Calculated properties

| formula | space group | case | functional | remark | result | experimental value |
|---|---|---|---|---|---|---|
| PtHfSi(112) surface | Pnma | - | GGA-PBEsol | - | surface energy 2.17 J/m² | - |
| Co3MnB4(001) surface | Pm | slab: large | RPBE | - | adsorption energy of H by RPBE -0.35 eV; adsorption energy of Cl by RPBE -1.32 eV; adsorption energy of H less that of Cl by RPBE 0.97 eV | - |
| Pd3Se8 | R-3 | - | r2SCAN+rVV10 | - | density 6.81 g/cm³; energy above competing phases 19 meV/atom; cohesive energy 3.42 eV/atom; states at Fermi level 0.61 per eV per atom | - |
| AgLi2F4(111) surface | C2/c | - | r²SCAN | - | surface energy 0.46 J/m² | - |
| RbBiZnTe3 | Cmcm | (041) surface | r2SCAN+rVV10 | - | surface energy 0.38 J/m² | - |
| Sc5Te4 | I4/m | - | GGA-PBEsol | - | volume 26.1 Å³ per atom | - |
| YNi2P2 | I4/mmm | (103) surface | RPBE | on (103), next to P and Y | barrier to splitting gaseous N2 in RPBE 2.78 eV; barrier to splitting adsorbed N2 in RPBE 2.93 eV; transition-state energy for splitting N2 in RPBE 2.78 eV | - |
| In7LuSe20(010) surface | Cm | - | r2SCAN+rVV10 | - | surface energy 0.54 J/m² | - |
| Al8Dy3Tb | R3m | - | r²SCAN | - | elongation of the equilibrium shape 1; flatness of the equilibrium shape 1; mean surface energy of the equilibrium shape 1.43 J/m²; formation energy of a 5 nm particle -0.371 eV per atom; sphericity of the equilibrium shape 0.98 | - |
| BaRu3O9 | P21/m | (021) surface | r²SCAN | - | work function 5.43 eV | - |
| CuCo2Ge2 | Pnma | - | r²SCAN | - | largest atomic moment 1.09 μB; magnetisation 0.00 T; size of the spin polarisation at Fermi level 0.00 %; lead of parallel spins over the best other order -30 meV per magnetic atom | - |
| RbCuSn3 | I4mm | - | r²SCAN | - | density 6.20 g/cm³; energy above competing phases 65 meV/atom; cohesive energy 2.97 eV/atom; states at Fermi level 0.38 per eV per atom | - |
| CdSiN2 | Pna21 | - | QSGW with the vertex | - | band gap by QSGW with the vertex 3.47 eV; least direct gap by QSGW with the vertex 4.06 eV | - |
| NaCl-type InAs | - | - | r²SCAN | - | bulk modulus 72 GPa | bulk modulus = 40.6 GPa (6-coordinate, high-pressure phase) |
| monazite-type SrSeO4 | - | - | HSE | - | calculated band gap 5.97 eV | - |
| Lu2NiIn2Sn4 | Cmmm | - | r²SCAN | - | shear modulus 41 GPa; Young's modulus 102 GPa | - |